Simulation summary

orthorhombic AlAu₂Nb₂ (Cmmm) was studied in r²SCAN, where its partial DOS of Nb 4d states at E_F per eV and Nb atom equals 1.14, its partial DOS of Au 5d states at E_F per eV and Au atom equals 0.17 and its partial DOS of Al 3p states at E_F per eV and Al atom equals 0.36.